{"compound": "Mg2CdZnO4", "space_group": "P3m1", "system": "P3m1 order with 30% unlike pairs", "method": "LDA+U", "remark": "doubtful: it includes the strain energy of another functional's geometry", "energy relative to the P3m1 order with 40% unlike pairs [meV/atom]": 0.686}